hafnia in Pa$\bar{3}$, cubic, under 3 GPa pressure by DFT (PBE) -> theoretical energy gap 3.96 eV; vs lab value: HfO2 (monoclinic, P21/c) at ambient pressure: band gap 5.7 eV
BaSrZr2O6 in P4/mmm, at 1.5 GPa by HSE06@PBE -> theoretical energy gap 5.11 eV
Co2NiCu in R3m, +2.4% biaxial strain in the (10-10) plane, other dimensions held by r2SCAN meta-GGA -> theoretical energy gap 0.00 eV
ZrHfCa$_{2}$O$_{6}$ in P4/mmm, tetragonal by HSE06@PBE -> theoretical energy gap 5.38 eV
Zn$_{2}$Pb$_{4}$SeTe$_{5}$ in Pm, monoclinic, under biaxial strain of -2.4% in the (010) plane, other dimensions fixed by HSE06@PBE -> theoretical energy gap 0.86 eV
wurtzite copper(I) chloride in P6$_{3}$mc, hexagonal by GW (G0W0@PBE) -> theoretical energy gap 1.65 eV; vs lab value: CuCl (zincblende, F-43m): band gap 3.4 eV
Al$_{2}$SrSe$_{4}$ in Cccm, orthorhombic by HSE06@PBE -> theoretical energy gap 3.97 eV
AlCuI$_{4}$, ultrathin sheet, strained +0.5% along both in-plane axes by HSE03 -> theoretical energy gap 1.41 eV